formula & symmetry & case & method & remark & result & measured \\
\hline
Mg6AuAg & P4/mmm & P4/mmm order with 67% unlike pairs & EAM (force field) & - & total energy minus that of the P4/mmm configuration in which 33% of pairs are unlike 0.068 meV per atom & - \\
LaYTaNbO8 & P2 & -0.75% biaxial strain in the (001) plane & CHGNet 0.3.0+D3(BJ) (machine-learned potential) & - & average volume per atom 13 A^3/atom & - \\
GaAl2AsSb2 & P3m1 & - & DFT (LDA) & - & electron effective mass 0.12 m_e & - \\
WSbS3 & P3m1 & - & rSCAN & doubtful: it includes the strain energy of another functional's geometry & formation energy per atom -0.1 eV per atom & - \\
ordered Sc0.5In0.5N & C2/m & +3.38% shear strain between [100] and [010] & PET-MAD-S 1.6 (machine-learned potential) & - & elastic strain energy 4.143 meV per atom; shear stress 3.356 GPa & - \\
hexagonal close-packed lanthanum & - & +1.2% uniaxial strain along [11-20] & DFT-PBEsol & - & a 3.667 Å; cell length c 5.919 Å; calculated density 6.650 g/cc; avg. transverse strain εT -0.289 % & unstrained La (α-La type, P63/mmc): density = 6.15 g/cm³ (298 K) \\
Hf2Zr3S7Se3 & P3m1 & +3% biaxial strain in the (0001) plane & HSE06@PBE & - & theoretical bandgap 1.7 eV & - \\
Sc2InGaS6 & Cm & +1% biaxial strain in the (001) plane & r2SCAN+rVV10 & - & electron effective mass 0.82 m_e & - \\
Si7C9 & Pmm2 & at 1.5 GPa & DFT (LDA) & - & D(E) averaged from about 0.4 eV below to about 0.4 eV above EF 0.062 states/eV per atom & - \\
In2Al2PBi3 & Pmm2 & +2.4% biaxial strain in the (010) plane, other dimensions held & MACE-MPA-0 (machine-learned potential) & - & elastic strain energy 10.10 meV per atom; average in-plane stress (tensile positive) 1.948 GPa & - \\
TiV & Pmmn & - & PET-MAD-S 1.6 (machine-learned potential) & - & average volume per atom 15 A^3/atom & - \\
Cs2Ge2Br3I3 & Cm & - & PET-OMat-S (machine-learned potential) & - & formation energy per atom -1.1 eV per atom & - \\
Mo4SSeTe6 & - & freestanding sheet, -1.5% biaxial strain in its plane & PET-MAD-S 1.6 (machine-learned potential) & - & elastic strain energy 4.766 meV per atom; avg. in-plane σ2D (tension > 0) -2.955 N/m & - \\
ordered Sn0.2Si0.8C & R3m & +1.2% biaxial strain in the (10-10) plane & DFT (LDA) & - & cell length c 39.46 Å; calculated density 4.218 g/cc; mean nearest-neighbor separation 1.907 Å; minimum first-shell distance around C 1.851 Å; maximum distance from C to its first-shell neighbors 2.053 Å; strain component in the direction normal to (10-10) -0.459 % & - \\
TiCrC2 & R-3m & - & DFT-r2SCAN & - & D(E) averaged from about 0.2 eV below to about 0.2 eV above EF 0.431 states/eV per atom; ⟨vF⟩ 3.167 10⁵ m/s & - \\
SnBi2Se4 & Cmme & - & DFT (LDA) & doubtful: it includes the strain energy of another functional's geometry & ΔE vs. I-4m2 order -2.166 meV per atom & - \\
TiSi2O6 & C222 & +2% biaxial strain in the (001) plane & PBE0 & - & theoretical minimum vertical band gap 6.569 eV & - \\
TiWMo2Se6Te2 & Cm & +1% biaxial strain in the (100) plane & PBE+D3(BJ) & - & D(E) averaged from about 0.4 eV below to about 0.4 eV above EF 0.363 states/eV per atom; elastic strain energy 2.020 meV per atom; average in-plane stress (tensile positive) 1.655 GPa & - \\
InGa3N3As & Amm2 & - & GFN1-xTB (tight binding) & without LO-TO splitting & highest phonon wavenumber at q = 0 (without LO–TO splitting) 449 cm^-1 & - \\
ordered HgS0.6Se0.4 & I-4m2 & - & DFT (LDA) & - & VRH shear modulus G 15.29 GPa; polycrystalline Young's modulus (Hill) 42.37 GPa; elastic stiffness coefficient c11 89.22 GPa; elastic stiffness coefficient c12 40.52 GPa; elastic stiffness coefficient c13 56.19 GPa; elastic stiffness coefficient c33 71.31 GPa & - \\
NiCl2 & - & sheet & rVV10 & - & EA 5.6 eV & - \\
Mg3Cd3Zn2O8 & Pmm2 & - & LAK & doubtful: it includes the strain energy of another functional's geometry & formation energy per atom -2.0 eV per atom & - \\
MnVCS & P3m1 & -1.2% biaxial strain in the (0001) plane & PET-OMat-S (machine-learned potential) & - & elastic strain energy 3.476 meV per atom; average in-plane stress (tensile positive) -4.143 GPa & - \\
ordered Ge0.5Si0.5O2 & P2_1 & - & DFT-PBE & - & a 5.074 Å; unit-cell parameter b 5.112 Å; cell length c 7.141 Å; calculated density 2.953 g/cc; mean nearest-neighbor separation 1.673 Å; angle β between the conventional lattice vectors a and c 90.28 degrees & - \\